Simulation summary

CsRbCO3 [C2/c]
functional: r2SCAN meta-GGA
stiffness matrix element C44: -0.4 GPa
stiffness matrix element C55: 5.5 GPa
stiffness matrix element C66: 21.3 GPa
stiffness matrix element C15: -6.8 GPa
stiffness matrix element C25: -3.9 GPa
stiffness matrix element C35: 0.0 GPa

ordered ScGa0.75Al0.25 [Pmm2, #25]
functional: r2SCAN meta-GGA
remark: metallic, and in good metals electrons carry most of the heat
bulk/shear modulus ratio: 1.75
longitudinal sound velocity v_L: 5.73 km/s
shear wave velocity: 3.27 km/s
average acoustic velocity: 3.63 km/s
Debye temperature (Θ_D): 397 K
minimum lattice thermal conductivity κ_min: 0.92 W/(m·K)

Sr2Co2O5 [C2, #5]
functional: r2SCAN+U
effective mass of electrons: 21.00 m0

CsRb(O2)Cl [Cm, #8]
functional: r2SCAN+rVV10
effective mass of electrons: 8.50 m0

YSc5Ga6 [Immm, #71]
functional: r2SCAN meta-GGA
Bader partial charge averaged over Y sites: 1.37 e
Bader partial charge averaged over Sc sites: 1.37 e
Bader partial charge averaged over Ga sites: -1.37 e

Ca2PdSnO6 [P21/c, #14], 119Sn Mössbauer effect
functional: r2SCAN meta-GGA
isomer shift (IS) at the Sn site relative to CaSnO3 or SnO2: 0.20 mm/s
ΔE_Q(Sn): 0.18 mm/s
V_zz at the Sn nucleus: -2.13 ×10²¹ V/m²
asymmetry parameter η of the Sn EFG tensor: 0.31

CrTa2O5N [Cmmm, #65]
functional: r2SCAN+U
3d orbital population per Cr atom (occupied states): 4.1
occupied Cr 3d band centre relative to the VBM: -2.46 eV
5d orbital population per Ta atom (occupied states): 2.3
occupied Ta 5d band centre relative to the VBM: -4.56 eV
2p orbital population per O atom (occupied states): 4.9
occupied O 2p band centre relative to the VBM: -3.82 eV

ordered RaBr0.5Cl1.5 [P-4m2, #115]
functional: r2SCAN+rVV10
4p orbital population per Br atom (occupied states): 5.8
occupied Br 4p band centre relative to the VBM: -0.67 eV
3p orbital population per Cl atom (occupied states): 5.8
occupied Cl 3p band centre relative to the VBM: -1.07 eV

BaMg2N2 [I4/mmm, #139]
functional: r2SCAN meta-GGA
energy separation between the two highest valence bands: 0.54 eV

SrSiO3 [P-1]
functional: r2SCAN meta-GGA
electron effective mass at 33° from the b axis: 0.45 m0
electron effective mass at 38° from the normal to the bc plane: 0.51 m0
electron effective mass at 21° from the normal to the ab plane: 0.52 m0

RbCuI2Cl6 [P-1, #2]
functional: r2SCAN+rVV10
Cu quadrupolar coupling constant C_Q (absolute value): 71.7 MHz
highest nuclear quadrupole resonance frequency of copper: 36.1 MHz
V_zz at the I nucleus: 171 ×10²¹ V/m²
asymmetry parameter η of the I EFG tensor: 0.22
I quadrupolar coupling constant C_Q (absolute value): 2843 MHz
highest nuclear quadrupole resonance frequency of iodine: 845 MHz

NiIr2F9 [P321, #150]
functional: r2SCAN+U
bulk modulus B_0: 42 GPa

K5AtO6 [C2/m, #12]
functional: r2SCAN meta-GGA
energy separation between the two highest valence bands: 0.00 eV

PbTeS3 [Pnma, #62]
functional: r2SCAN+rVV10
V_zz at the Pb nucleus: 7.29 ×10²¹ V/m²
asymmetry parameter η of the Pb EFG tensor: 0.76
V_zz at the Te nucleus: -11.0 ×10²¹ V/m²
asymmetry parameter η of the Te EFG tensor: 0.43

LaPdAu2 [Pmmn, #59]
functional: r2SCAN meta-GGA
D(E_F) with spin-orbit interaction: 0.35 per eV per atom

Ta2C [Pbcn, #60]
functional: r2SCAN meta-GGA
free-carrier plasma frequency: 2.80 eV
Fermi velocity v_F (rms): 3.90 ×10⁵ m/s
resistivity–mean free path product (ρλ): 26.0 ×10⁻¹⁶ Ω m²
ω_p,min: 2.43 eV
max. plasma freq.: 3.07 eV
product of bulk resistivity and mean free path (ρ_0λ) along the optimal axis: 23.5 ×10⁻¹⁶ Ω m²

La3RhIn5 [P-62m, #189]
functional: r2SCAN meta-GGA
product of resistivity and electron mean free path along the least favourable axis: 58.3 ×10⁻¹⁶ Ω m²

KNH2SeO3 [P21/c]
functional: r2SCAN+rVV10
N quadrupolar coupling constant C_Q (absolute value): 4.06 MHz
highest nuclear quadrupole resonance frequency of nitrogen: 3.80 MHz
V_zz at the Se nucleus: -2.36 ×10²¹ V/m²
asymmetry parameter η of the Se EFG tensor: 0.29

Ti4C2AsSe [P-6m2]
functional: r2SCAN meta-GGA
V_zz at the C nucleus: 0.25 ×10²¹ V/m²
asymmetry parameter η of the C EFG tensor: 0.00
V_zz at the As nucleus: -9.13 ×10²¹ V/m²
asymmetry parameter η of the As EFG tensor: 0.00
As quadrupolar coupling constant C_Q (absolute value): 68.7 MHz
highest nuclear quadrupole resonance frequency of arsenic: 34.3 MHz

Mn3P4 [C2/m]
functional: r2SCAN meta-GGA
DOS at E_F: 0.31 per eV per atom

Cu6AlSi [Pmm2]
functional: r2SCAN meta-GGA
free-carrier plasma frequency: 7.09 eV
Fermi velocity v_F (rms): 9.03 ×10⁵ m/s
resistivity–mean free path product (ρλ): 9.32 ×10⁻¹⁶ Ω m²
ω_p,min: 6.35 eV
max. plasma freq.: 8.23 eV
product of bulk resistivity and mean free path (ρ_0λ) along the optimal axis: 7.40 ×10⁻¹⁶ Ω m²

PH2F3 [Cmc21, #36]
functional: r2SCAN+rVV10
minimum phosphorus–hydrogen bond distance d_min: 1.38 Å
minimum phosphorus–fluorine bond distance d_min: 1.56 Å

VPt9Ga2 [P4/mmm, #123]
functional: r2SCAN meta-GGA
DOS at E_F: 0.66 per eV per atom

Hf5Zn4Al [P4/mmm, #123]
functional: r2SCAN meta-GGA
DOS at E_F: 0.36 per eV per atom